First-principles data

Within r2SCAN, neutral interstitial Cu (Cu<sub>i</sub>) in BeZnS<sub>2</sub> (Pna2<sub>1</sub>) (32-atom cell, from the pure elements) is found to have a formation energy of 3.81 eV.

MgZn<sub>4</sub>O<sub>5</sub> (R3m) was studied in LDA, where its ΔE<sub>f</sub> equals -2.01 eV per atom.

Si on the As site (Si<sub>As</sub>) in monazite-type LaAsO<sub>4</sub> (P2<sub>1</sub>/c) (1 in 4) was studied in BEEF-vdW (remark: doubtful: it includes the strain energy of another functional's geometry), where its substitution energy equals -2.48 eV.

The (11-20) surface plane of B<sub>4</sub>P<sub>2</sub>AsSb (R3m) (8.4 Å film) was studied in HSE06, where its VBM depth below vacuum equals 5.43 eV.

A neutral Ti-on-Hf antisite defect (Ti<sub>Hf</sub>) (site 3 of 3) in Hf<sub>3</sub>TiVN<sub>5</sub> (R3m) (40-atom cell, from the pure elements) was studied in MACE-MPA-0 (machine-learned potential), where its formation energy equals 0.14 eV.

Within HISS, Zr<sub>2</sub>TiSn<sub>2</sub>Se<sub>10</sub> (P3m1) is found to have a computed largest eigenvalue gap in the neighborhood of the Fermi level of 1.088 eV and a computed highest occupied to lowest unoccupied eigenvalue gap of 1.088 eV.

The (100) surface plane of CdHg<sub>4</sub>Se<sub>3</sub>Te<sub>2</sub> (Imm2) (4.5 Å film) was studied in HSE06, where its electron affinity χ equals 3.85 eV.

Au<sub>4</sub>In (I4/m) was studied in LDA (remark: doubtful: it includes the strain energy of another functional's geometry), where its ΔE<sub>f</sub> equals -0.09 eV per atom.